The point defect Cu<sub>Ni</sub> (site 2 of 2) in kagome-staircase nickel orthovanadate (1 out of 6) was studied in r²SCAN, where its ΔE<sub>sub</sub> equals 1.33 eV.
Vanadium on the Zr site in Ruddlesden-Popper Ba<sub>2</sub>ZrO<sub>4</sub> (1 out of 5) was studied in r²SCAN, where its unit-cell edge length a equals 4.160 angstrom, its c-axis length equals 13.40 angstrom, its mean dopant–neighbour distance over the 6 closest atoms equals 1.975 angstrom and its change in average atomic volume equals -2.245 %.